1. Rh(acac)3* → Rh(acac)2* + acac* on CH3-modified Rh(211) (CH3 coverage 0.6 nm⁻²), 1.78 nm² cell, acac: acetylacetonate: harmonic transition-state theory on optB88-vdW//rev-vdW-DF2 (remark: the same calculation in rev-vdW-DF2 missed its lab check on clean surfaces' barriers; any barrier to entering the layer is left out; DFT didn't follow the whole path; may be too fast, as any rise to the separated fragments isn't counted) log10 of the reactive sticking probability at 300 °C, assuming no blocking by the layer 0.0
2. elementary step HCOOH* ⟶ COOH* + H* on a Ru(0001) surface precovered with 2,4-dimethylpentadienyl (C7H11) at 1.3 nm⁻², 1.59 nm² cell, dmpd: 2,4-dimethylpentadienyl: harmonic transition-state theory on RPBE//rev-vdW-DF2 (remark: the saddle has no imaginary mode on a rigid slab; any barrier to entering the layer is left out) log10 of the reactive sticking probability at 300 °C, assuming no blocking by the layer -8.2